Computed values

PBEsol on HSE06 geometries predicts that the point defect Hg_Ge in germanium-I (at the measured lattice, charge -1, spin 1/2, about Cs symmetry, nucleus: Ge with 3 Ge at 2.42 to 2.45 Å and 1 Hg at 2.51 Å, 4.1 Å from the atom with the most spin, mean of 2 alike) (remark: probably depends on the cell's size; sensitive to the k-mesh; the isotropic part lacks core polarization) has an isotropic ⁷³Ge hyperfine constant of -4.00 MHz and a ⁷³Ge anisotropic hf coupling A_aniso (A∥ = A_iso + 2A_aniso) of -1.76 MHz.